{"compound": "SrGaSn intermetallic", "space_group": "P6_3/mmc", "method": "PBEsol", "remark": "without LO-TO splitting", "maximum zone-center phonon frequency (no LO-TO splitting) [cm⁻¹]": 197}
{"compound": "ordered RuNiGe0.5Si1.5", "space_group": "Pm", "method": "PET-OMat-S (machine-learned potential)", "remark": "without LO-TO splitting", "maximum zone-center phonon frequency (no LO-TO splitting) [cm⁻¹]": 412}
{"compound": "tin zinc oxide SnZnO2", "space_group": "P3m1", "method": "r2SCAN", "remark": "without LO-TO splitting", "maximum zone-center phonon frequency (no LO-TO splitting) [cm⁻¹]": 487}
{"compound": "ordered Sc0.8Ga0.2N", "space_group": "R-3m", "method": "SevenNet-l3i5+D3(BJ) (machine-learned potential)", "remark": "without LO-TO splitting", "maximum zone-center phonon frequency (no LO-TO splitting) [cm⁻¹]": 711}